HISS run on monoclinic ZrO2 [P21/c], vanadium (V, which isn't a vacancy) on Zr's site, net spin 1 μB at charge 0 and 2 μB at charge -1 (remark: such values missed their lab check) finished: vertical emission energy for radiative capture of an electron by the defect in charge state 0 = 1.90 eV, Franck-Condon photoionization energy for electron release from charge -1 = 4.73 eV
DD-r2SCAN run on diamond-cubic Ge [Fd-3m], Pd on Ge's site, net spin 1 μB at charge +1 and 0 μB at charge 0 (remark: the spin is unsure; such values missed their lab check) finished: vertical emission energy for radiative capture of an electron by the defect in charge state +1 = 0.55 eV, E_opt (vertical), hole photoionization to the valence band from charge +1 = 0.15 eV
HSE06 run on 4H-SiC [P63mc], C on Si's site next to F on C's site, on the hexagonal site of Si and the quasi-cubic site of C, net spin 1 μB at charge +2 and 0 μB at charge +1 (remark: may be a broken-symmetry spin state; such energies were too low in their lab check) finished: vertical emission energy for radiative capture of an electron by the defect in charge state +2 = 0.99 eV, Franck-Condon photoionization energy for electron release from charge +1 = 1.87 eV, vertical photoluminescence energy for hole capture at charge +1 = 1.27 eV, E_opt (vertical), hole photoionization to the valence band from charge +2 = 2.15 eV
HSE06 run on ordered Hf₀.₅Zr₀.₅O₂ [Pc, No. 7], Au_Hf center, net magnetization 0 μB (q = -1), 1 μB (q = -2) (remark: such energies were too low in their lab check) finished: vertical emission energy for radiative capture of an electron by the defect in charge state -1 = 1.31 eV, Franck-Condon photoionization energy for electron release from charge -2 = 3.90 eV
HSE06 run on diamond cubic Si [Fd-3m], Al on Si's site next to interstitial Si, net spin 1 μB at charge +2 and 0 μB at charge +1 (remark: it has rearranged away from the named sites; such energies were too low in their lab check) finished: vertical emission energy for radiative capture of an electron by the defect in charge state +2 = 0.93 eV, Franck-Condon photoionization energy for electron release from charge +1 = 0.95 eV, vertical photoluminescence energy for hole capture at charge +1 = 0.19 eV, E_opt (vertical), hole photoionization to the valence band from charge +2 = 0.21 eV
DD-r2SCAN run on wurtzite ZnO [P63mc], Cu on Zn's site next to a vacancy of O, net spin 1 μB at charge +2 and 0 μB at charge +1 (remark: such values missed their lab check) finished: vertical emission energy for radiative capture of an electron by the defect in charge state +2 = 0.30 eV, Franck-Condon photoionization energy for electron release from charge +1 = 2.05 eV, vertical photoluminescence energy for hole capture at charge +1 = 1.30 eV, E_opt (vertical), hole photoionization to the valence band from charge +2 = 3.05 eV
HISS run on β-Ga2O3 [C2/m], S on O's site next to interstitial H, on the O site with 3 Ga neighbours at a mean 1.91 Å, net spin 1 μB at charge +2 and 0 μB at charge +1 (remark: one charge is never the lowest (negative U); the pair isn't bound at some charges; the host also self-traps holes; such values missed their lab check) finished: vertical photoluminescence energy for hole capture at charge +1 = 0.23 eV, E_opt (vertical), hole photoionization to the valence band from charge +2 = 2.48 eV
HISS run on cuprite cuprous oxide, Hᵢ center, spin magnetic moments of 1 and 0 μB in charge states 0 and -1, respectively, metastable in charge state 0 (remark: such values missed their lab check) finished: vertical emission energy for radiative capture of an electron by the defect in charge state 0 = 1.16 eV, Franck-Condon photoionization energy for electron release from charge -1 = 2.03 eV, vertical photoluminescence energy for hole capture at charge -1 = 0.83 eV, E_opt (vertical), hole photoionization to the valence band from charge 0 = 1.69 eV
HSE06 run on m-hafnium oxide, nearest-neighbor V_O–Mg_Hf pair, O sublattice position coordinated by 4 Hf atoms, mean separation 2.20 Å, total spin magnetization 1 μB (charge state -1), 0 μB (charge state -2), metastable state of the -1 defect (remark: such energies were too low in their lab check) finished: vertical emission energy for radiative capture of an electron by the defect in charge state -1 = 0.41 eV, Franck-Condon photoionization energy for electron release from charge -2 = 2.41 eV
DD-r2SCAN run on bixbyite In2O3 [Ia-3], Co on In's site, on the In site with 6 O neighbours at a mean 2.18 Å, net spin 4 μB at charge 0 and 3 μB at charge -1 (remark: such values missed their lab check) finished: vertical emission energy for radiative capture of an electron by the defect in charge state 0 = 0.12 eV, Franck-Condon photoionization energy for electron release from charge -1 = 1.99 eV
DD-r2SCAN run on bixbyite yttrium oxide, Al_Y center, 6-fold O-coordinated Y site, mean distance 2.28 Å, total magnetic moment 0 μB for q = 0 and 1 μB for q = -1 (remark: the host also self-traps holes; such values missed their lab check) finished: vertical photoluminescence energy for hole capture at charge -1 = 4.68 eV
DD-r2SCAN run on quartz (silica) [P3₂21, No. 154], nearest-neighbor Hᵢ–C_Si pair, spin magnetic moments of 0 and 1 μB in charge states +1 and 0, respectively, metastable in charge state 0 (remark: one charge is never the lowest (negative U); such values missed their lab check) finished: vertical emission energy for radiative capture of an electron by the defect in charge state +1 = 1.66 eV, Franck-Condon photoionization energy for electron release from charge 0 = 6.85 eV, vertical photoluminescence energy for hole capture at charge 0 = 3.73 eV, E_opt (vertical), hole photoionization to the valence band from charge +1 = 8.92 eV